## CH2CO* + O* → CHCO* + OH* step on the (10-11) surface of Ru
optB88-vdW//rev-vdW-DF2 results
remark: the same calculation in rev-vdW-DF2 missed its lab check
activation energy relative to the separately adsorbed reactants: 1.51 eV